1. BiScNpO6 (space group P-31c): r2SCAN shifted to the HSE06 gap long-wavelength refractive index 2.30, high-frequency dielectric constant ε_∞ 5.30, 589 nm refractive index 2.42, Δn (long-wavelength limit) 0.112, birefringence value (Δn) at λ = 589 nm 0.104, constringence 13
2. Na2ZrSeS2 (space group C2/m): r²SCAN electron density-of-states effective mass 3.5 m_e, effective density of states in the conduction band at 300 K 1.6e+20 cm⁻³, energy offset of the second conduction band from the first 0.04 eV, hole effective mass m_p* 0.88 m_e, effective hole mass for density of states calculations 0.93 m_e, effective valence band density of states (300 K) 2.3e+19 cm⁻³
3. Mg2Rh (space group Cmcm): r²SCAN ρλ figure of merit along the worst transport axis 23.8 ×10⁻¹⁶ Ω m²
4. C16H17NO (space group Pc): r2SCAN+rVV10 ΔE_f -0.12 eV per atom
5. Sr3Fe2O5 (space group Cmmm): r2SCAN+U shifted to the HSE06 gap calculated absorption edge offset above E_g 0.20 eV, threshold energy for direct absorption of 10 per micrometer 3.56 eV, α_dir(589 nm) 0.00 per μm, theoretical maximum power conversion efficiency of a 0.5 μm thick solar cell from direct absorption 12.9 %
6. Ba3GaSn3 (space group C2/m): r²SCAN ΔE_f -0.73 eV per atom
7. NaGeS2 (space group P2/m): r²SCAN m_e* along b 0.16 m_e, effective electron mass at 7° to the a* axis 0.57 m_e, electron effective mass along a direction 7° from [001] 0.87 m_e
8. Y8Sn3Te4S (space group R-3m): r2SCAN+rVV10 real part of the dielectric function at 633 nm 5.4, imaginary dielectric function ε_2(633 nm) 9.7
9. K3Ba2NpO6 (space group C2/m): r2SCAN shifted to the HSE06 gap threshold energy for direct absorption of 1 per micrometer 3.17 eV, calculated absorption edge offset above E_g 0.08 eV, threshold energy for direct absorption of 10 per micrometer 5.43 eV, α_dir(589 nm) 0.00 per μm, theoretical maximum power conversion efficiency of a 0.5 μm thick solar cell from direct absorption 1.7 %
10. C10H12CoN2O8S2 (space group C2/c): r2SCAN+rVV10 mean atomic volume 10.1 Å³ per atom
11. SrGdAgTe3 (space group Cmcm): r2SCAN+rVV10 shifted to the HSE06 gap n (E ∥ a, λ = 589 nm) 3.33, refractive index for 589 nm light polarised parallel to the b-axis 3.37, refractive index at 589 nm for light polarized along c 3.41
12. CoIn2IO8 (space group Cmmm): r²SCAN conduction-band effective mass along a 29 m_e, m_e* along b 31 m_e
13. RbCd(SCN)3 (space group P21/c): r²SCAN VB1–VB2 splitting 0.00 eV
14. Ni7Sb3 (space group C2/m): r²SCAN minimum nickel–antimony bond distance d_min 2.52 Å, Ni–Ni nearest-neighbor distance 2.58 Å
15. Y5HfZn6 (space group Immm): r²SCAN ΔE_f -0.33 eV per atom
16. Fe2Co2Pt3 (space group Cmmm): r²SCAN ΔE_f -0.22 eV per atom